Calculated properties

Within r2SCAN+rVV10, the etch step (*Ge)(*GeH)2Ge• + BCl3(g) → (*Ge)(*GeH)2GeCl + BCl2(g) (the dangling bond taking Cl from BCl3) on hydrogen-terminated germanium (110) with one Ge-H bond per top-layer atom (periodic slab with a lateral area of 1.36 nm²) is found to have a Ge–Cl distance of the newly created bond at the product geometry of 2.21 Å.